Simulation summary

| Formula | System | Theory | Remark | Adsorption energy before reaction (negative if bound) [eV] | Reaction energy (from the separated reactants to the separated products) [eV] | Reaction energy (from the separated reactants to the separated products, at the best site found) [eV] | Reaction energy (from the separated reactants to the adsorbed products, before desorption) [eV] | Desorption energy of the gaseous product [eV] |
|---|---|---|---|---|---|---|---|---|
| low-cristobalite SiO2(101) carrying 4.9 single (Q³) SiOH groups per 100 Å² | reaction O-SiHCl2* + H2O → O-SiCl2(OH)* + H2 (co-reactant's ligand exchange; following O-H* + SiHCl3 → O-SiHCl2* + HCl; the grafted Si is bonded to one O of the surface), 1.63 nm² cell | rev-vdW-DF2//r2SCAN+rVV10 | not checked against measurements | -0.66 | -1.08 | -1.21 | -1.15 | 0.06 |